Simulation summary

r2SCAN+rVV10 predicts that CsRbBeI4 in P21/m has an avg. Bader vol. (Cs) of 41.3 Å3, an avg. Bader vol. (Rb) of 29.2 Å3, an avg. Bader vol. (Be) of 2.7 Å3 and an avg. Bader vol. (I) of 53.7 Å3.
r2SCAN meta-GGA gives Ag2Ba3Ga4 in C2/m an avg. Bader vol. (Ba) of 31.5 Å3, an avg. Bader vol. (Ag) of 27.8 Å3 and an avg. Bader vol. (Ga) of 27.6 Å3.
r2SCAN+U predicts that MnO12P4 in Pbcn has an avg. Bader vol. (Mn) of 6.5 Å3, an avg. Bader vol. (P) of 2.9 Å3 and an avg. Bader vol. (O) of 16.5 Å3.
r2SCAN meta-GGA predicts that AlLaPt4Sc2 in R-3m has an avg. Bader vol. (La) of 22.1 Å3, an avg. Bader vol. (Sc) of 10.2 Å3, an avg. Bader vol. (Pt) of 26.5 Å3 and an avg. Bader vol. (Al) of 5.9 Å3.
r2SCAN meta-GGA predicts that Ac3CeK3O8 in R-3m has an avg. Bader vol. (K) of 21.1 Å3, an avg. Bader vol. (Ce) of 16.4 Å3, an avg. Bader vol. (Ac) of 23.6 Å3 and an avg. Bader vol. (O) of 18.7 Å3.
r2SCAN meta-GGA gives Hf6Se2Zn in P-62m an avg. Bader vol. (Hf) of 17.9 Å3, an avg. Bader vol. (Zn) of 18.0 Å3 and an avg. Bader vol. (Se) of 23.5 Å3.
r2SCAN meta-GGA predicts that V12NiSn3 in Pmmm has an avg. Bader vol. (V) of 12.8 Å3, an avg. Bader vol. (Ni) of 16.8 Å3 and an avg. Bader vol. (Sn) of 22.5 Å3.
r2SCAN meta-GGA gives Cu2AgAu2Al2 in C2/m an avg. Bader vol. (Cu) of 14.5 Å3, an avg. Bader vol. (Ag) of 17.4 Å3, an avg. Bader vol. (Au) of 21.6 Å3 and an avg. Bader vol. (Al) of 7.2 Å3.
r2SCAN meta-GGA predicts that Al4Au3GaLa2 in P-4m2 has an avg. Bader vol. (La) of 22.4 Å3, an avg. Bader vol. (Au) of 33.2 Å3, an avg. Bader vol. (Ga) of 23.2 Å3 and an avg. Bader vol. (Al) of 9.7 Å3.
r2SCAN+rVV10 gives RbNb2PSe10 in Pc an avg. Bader vol. (Rb) of 29.9 Å3, an avg. Bader vol. (Nb) of 13.3 Å3, an avg. Bader vol. (P) of 14.5 Å3 and an avg. Bader vol. (Se) of 30.4 Å3.
r2SCAN+rVV10 predicts that Br6Fr2RbSb in Fm-3m has an avg. Bader vol. (Fr) of 50.7 Å3, an avg. Bader vol. (Rb) of 25.5 Å3, an avg. Bader vol. (Sb) of 19.5 Å3 and an avg. Bader vol. (Br) of 44.7 Å3.
r2SCAN+rVV10 gives Fr2NiPo2 in Immm an avg. Bader vol. (Fr) of 44.0 Å3, an avg. Bader vol. (Ni) of 20.0 Å3 and an avg. Bader vol. (Po) of 46.6 Å3.